Computed values

According to GGA-PBEsol, the (100) surface of HfGeO4 in Cmmm (9.8 Å film) has an EA of 6.99 eV.
At the HSE06@PBE level, a two-dimensional crystal of Cl₂NbS₂ in C2/m (1 layer) shows a computed band gap of 2.52 eV. In experiments on bulk Cl2NbS2 (C2/m), the band gap is 1.89 eV (single crystal, 298 K, indirect, optical absorption).